{"compound": "SrAg2", "space_group": "Imma", "method": "r²SCAN", "plasma energy ħω_p [eV]": 4.6, "root-mean-square Fermi velocity [×10⁶ m/s]": 0.77, "electron–phonon coupling-weighted log-average phonon energy ħω_log [meV]": 8.7, "λ-weighted rms phonon frequency √⟨ω²⟩ [meV]": 10, "product λ⟨ω²⟩ of electron-phonon coupling strength and mean-square phonon energy [meV²]": 21, "λ-weighted median phonon energy [meV]": 8.4}